According to HSE06 on r2SCAN geometries, an extra Li atom in hydrogenated amorphous silicon carbide (SiC:H) with 42% H (charge +1, mean over cells) (remark: not checked against measurements; the glass is a bond-switching model) has a diffusion barrier for 10 Å of travel starting at the global-minimum site of 0.57 eV.
According to HSE06 on r2SCAN geometries, a single interstitial Cu atom in a-MgSiO3 (q = 0 e, averaged over the simulation cells) (remark: not checked against measurements; a learned potential made the glass) has a diffusion barrier for 10 Å of travel starting at the global-minimum site of 1.77 eV.
According to HSE06 on r2SCAN geometries, a single interstitial La atom in a-Al2SiO5 (q = +3 e, averaged over the simulation cells) (remark: not checked against measurements; a learned potential made the glass; a lower path may be missing) has a diffusion barrier for 10 Å of travel starting at the global-minimum site of 4.19 eV.
At the r2SCAN level, a single interstitial Ru atom in a-La2O3 (q = +2 e, averaged over the simulation cells) (remark: not checked against measurements; a learned potential made the glass; a lower path may be missing; a saddle is unconfirmed; may be too low, as a lower state was found) shows a diffusion barrier for 10 Å of travel starting at the global-minimum site of 5.42 eV.
According to HSE06 on r2SCAN geometries, an extra copper atom in a bond-switched, ordinary-density glassy SiO2 model (q = 0 e, averaged over the simulation cells) (remark: not checked against measurements; the glass is a bond-switching model) has a diffusion barrier for 10 Å of travel starting at the global-minimum site of 0.46 eV.
At the r2SCAN level, an extra Na atom in hydrogenated amorphous carbon (a-C:H) with 36% H (charge +1, mean over cells) (remark: not checked against measurements; the glass is a bond-switching model) shows a diffusion barrier for 10 Å of travel starting at the global-minimum site of 0.85 eV.
According to PBEsol on r2SCAN geometries, an extra La atom in amorphous ZrO2 (charge +3, mean over cells) (remark: not checked against measurements; a learned potential made the glass; a lower path may be missing; a saddle is unconfirmed) has a diffusion barrier for 10 Å of travel starting at the global-minimum site of 6.30 eV.
According to r2SCAN, an extra Al atom in borosilicate glass with four B to 15 Si (q = 0 e, averaged over the simulation cells) (remark: not checked against measurements; the glass is a bond-switching model; a lower path may be missing) has a diffusion barrier for 10 Å of travel starting at the global-minimum site of 2.26 eV.
At the DD-PBE0 on r2SCAN geometries level, a single interstitial Li atom in a-SnO2 (q = +1 e, averaged over the simulation cells) (remark: not checked against measurements; a learned potential made the glass; may be too low, as a lower state was found) shows a diffusion barrier for 10 Å of travel starting at the global-minimum site of 1.63 eV.
According to HSE06 on r2SCAN geometries, a single interstitial Ru atom in a-MgSiO3 (q = +1 e, averaged over the simulation cells) (remark: not checked against measurements; a learned potential made the glass; a lower path may be missing) has a diffusion barrier for 10 Å of travel starting at the global-minimum site of 2.04 eV.
According to r2SCAN, an extra Ca atom in amorphous Al2O3 (charge +2, mean over cells) (remark: not checked against measurements; a learned potential made the glass; may be too low, as a lower state was found) has a diffusion barrier for 10 Å of travel starting at the global-minimum site of 4.04 eV.
According to DD-PBE0 on r2SCAN geometries, an interstitial Ca atom in a-SiC:H with 42% H (q = 0 e, averaged over the simulation cells) (remark: not checked against measurements; the glass is a bond-switching model; a lower path may be missing) has a diffusion barrier for 10 Å of travel starting at the global-minimum site of 2.78 eV.
At the r2SCAN level, an interstitial Rh solute atom in hydrogenated amorphous silicon carbonitride SiCN:H (39% H) (q = 0 e, averaged over the simulation cells) (remark: not checked against measurements; the glass is a bond-switching model) shows a diffusion barrier for 10 Å of travel starting at the global-minimum site of 1.78 eV.
At the PBEsol on r2SCAN geometries level, an interstitial Al atom in a-SiO2 with an OH:Si ratio of 1:6 (q = +1 e, averaged over the simulation cells) (remark: not checked against measurements; the glass is a bond-switching model; a lower path may be missing) shows a diffusion barrier for 10 Å of travel starting at the global-minimum site of 3.60 eV.
At the r2SCAN level, an interstitial Pb solute atom in hydrogenated amorphous silicon carbonitride SiCN:H (39% H) (q = 0 e, averaged over the simulation cells) (remark: not checked against measurements; the glass is a bond-switching model; a lower path may be missing; charge or spin leaves the guest in some cells; an electronic state is unsure) shows a diffusion barrier for 10 Å of travel starting at the global-minimum site of 2.95 eV.
At the PBEsol on r2SCAN geometries level, interstitial In in a-Si:H with 10 at.% H (q = +1 e, averaged over the simulation cells) (remark: not checked against measurements; a learned potential made the glass; a lower path may be missing; a saddle is unconfirmed; may be too low, as a lower state was found) shows a diffusion barrier for 10 Å of travel starting at the global-minimum site of 2.16 eV.
At the HSE06 on r2SCAN geometries level, an added indium atom in amorphous SiO2 of low density (q = +1 e, averaged over the simulation cells) (remark: not checked against measurements; the glass is a bond-switching model) shows a diffusion barrier for 10 Å of travel starting at the global-minimum site of 0.32 eV.
At the r2SCAN level, a single interstitial Na atom in a-Al3O3N (q = +1 e, averaged over the simulation cells) (remark: not checked against measurements; a learned potential made the glass; a lower path may be missing) shows a diffusion barrier for 10 Å of travel starting at the global-minimum site of 2.90 eV.
According to HSE06 on r2SCAN geometries, an isolated Zn atom dissolved in a-SiOC (9% C, no H) (q = 0 e, averaged over the simulation cells) (remark: not checked against measurements; the glass is a bond-switching model; a lower path may be missing) has a diffusion barrier for 10 Å of travel starting at the global-minimum site of 1.70 eV.
At the PBEsol on r2SCAN geometries level, an extra Li atom in hydrogenated amorphous silicon carbonitride (SiCN:H) with 21% H (charge 0, mean over cells) (remark: not checked against measurements; the glass is a bond-switching model; charge or spin leaves the guest in some cells; the guest binds to a flaw of the glass in some cells) shows a diffusion barrier for 10 Å of travel starting at the global-minimum site of 1.23 eV.
At the DD-PBE0 on r2SCAN geometries level, the K interstitial defect in hydrogenated a-C with 36 at.% H (q = +1 e, averaged over the simulation cells) (remark: not checked against measurements; the glass is a bond-switching model; a lower path may be missing) shows a diffusion barrier for 10 Å of travel starting at the global-minimum site of 1.47 eV.
At the r2SCAN level, an extra Ga atom in porous organosilicate glass (SiCOH) with two methyl groups to three Si (charge +1, mean over cells) (remark: not checked against measurements; the glass is a bond-switching model) shows a diffusion barrier for 10 Å of travel starting at the global-minimum site of 0.49 eV.
According to r2SCAN, interstitial Mg in amorphous BN with sp²-hybridized bonding (q = 0 e, averaged over the simulation cells) (remark: not checked against measurements; the glass is a bond-switching model; may be too low, as a lower state was found) has a diffusion barrier for 10 Å of travel starting at the global-minimum site of 2.66 eV.
According to PBEsol on r2SCAN geometries, an extra Mo atom in amorphous Zr2Al2O7 (charge 0, mean over cells) (remark: not checked against measurements; a learned potential made the glass) has a diffusion barrier for 10 Å of travel starting at the global-minimum site of 3.83 eV.